wurtzite GaN in P63mc, As on N's site next to Be on Ga's site, charge 0, spin 1/2, about Cs symmetry, nucleus: Ga with 3 N at 1.92 to 1.94 Å and 1 As at 2.30 Å, 2.3 Å from the atom with the most spin, mean of 2 alike
functional: r2SCAN on HSE06 geometries
quadrupole coupling eQVzz/h of ⁶⁹Ga: 8.65 MHz
net spin on the atom (in its Voronoi cell): 0.016 electrons